* GeMgN₂ (112̄0) [P3m1, no. 156], film 6.4 angstroms in thickness: GGA-PBEsol surface energy γ 1.24 J m⁻²
* Cl₂Sr (010) [Pnnm, no. 58], film 10.0 angstroms in thickness: r2SCAN+D3(BJ) (remark: doubtful: it includes the strain energy of another functional's geometry) surface energy γ 0.37 J m⁻²
* Pd2GeSi [Pmn21], (010) surface, 11.6 Å film: PET-OMAD-S (machine-learned potential) surface energy γ 1.43 J m⁻²
* Mo₂NbTa (110) [Fm3̄m, no. 225], film 6.8 angstroms in thickness: WC (remark: doubtful: it includes the strain energy of another functional's geometry) surface energy γ 2.98 J m⁻²
* Cd₂S₂SeZn (100) [Imm2, no. 44], film 6.1 angstroms in thickness: PBE+D3(BJ) (remark: doubtful: it includes the strain energy of another functional's geometry) surface energy γ 0.58 J m⁻²
* Sb₄Se₃Te₃ (010) [C2/m, no. 12], film 6.2 angstroms in thickness: GGA-PBE surface energy γ 0.33 J m⁻²
* AlHgInO₄ (112̄0) [R3m, no. 160], film 5.0 angstroms in thickness: PBEsol+D3(BJ) (remark: doubtful: it includes the strain energy of another functional's geometry) surface energy γ 1.41 J m⁻²
* eta2-AlCu (100), film 15.9 angstroms in thickness: GGA-PBE surface energy γ 1.50 J m⁻²
* HfNZr (100) [Cmmm, no. 65], film 11.2 angstroms in thickness: r²SCAN surface energy γ 2.26 J m⁻²
* CoRh (112̄0) [P6̄m2, no. 187], film 5.3 angstroms in thickness: GGA-PBE surface energy γ 2.30 J m⁻²
* orthorhombic CaCl2 [Pnnm], (010) surface, 16.0 Å film: GGA-PBEsol surface energy γ 0.28 J m⁻²
* BaPSe₃ (010) [P2₁/c, no. 14], film 8.1 angstroms in thickness: MACE-MPA-0 (machine-learned potential) surface energy γ 0.33 J m⁻²